DFT results

According to DFT-PBEsol, B1 In1 P2 (#164) has an E_f of 0.27 eV per atom.
At the vdW-DF level, B3 In1 N4 (#187) (remark: doubtful: it includes the strain energy of another functional's geometry) shows an E_f of 0.68 eV per atom.
At the DFT (LDA) level, I1 Mg1 S2 Sc1 (#119) shows an E_f of -1.67 eV per atom.
According to revPBE, Ge1 Ir1 Pt1 Si1 (#31) (remark: doubtful: it includes the strain energy of another functional's geometry) has an E_f of -0.47 eV per atom.
According to DFT-PBEsol, Al1 Ga2 In1 O6 (#146) (remark: doubtful: it includes the strain energy of another functional's geometry) has an E_f of -2.11 eV per atom.
According to rVV10, Li2 Mg1 (#227) has an E_f of -0.01 eV per atom.
At the SevenNet-l3i5 (machine-learned potential) level, ScInO3 (R32) shows an E_f of -2.53 eV per atom.
According to DFT (LDA), In3 Ni1 (#221) has an E_f of 0.20 eV per atom.
At the DFT-PBE level, TiLuAl2O6 (P4/mmm) shows an E_f of -2.70 eV per atom.
At the PBE+U level, Ba2MoCrO6 (I4/mmm) shows an E_f of -2.70 eV per atom.
At the DFT-PBE level, Hg1 Mn2 Si1 (#123) shows an E_f of 0.06 eV per atom.
According to PET-MAD-S 1.6 (machine-learned potential), Ga1 Hg2 K1 (#216) has an E_f of -0.01 eV per atom.
At the DFT-PBEsol level, Sr2NbSnO6 (P4/mmm) shows an E_f of -2.61 eV per atom.
At the DFT-PBE level, Rb4CuBiBr3 (P-6m2) shows an E_f of -1.04 eV per atom.
According to DFT-r2SCAN, Al3 In1 O8 Zn2 (#166) has an E_f of -2.61 eV per atom.
At the DFT-PBEsol level, Hg1 Pb1 Se1 Te1 (#25) shows an E_f of -0.15 eV per atom.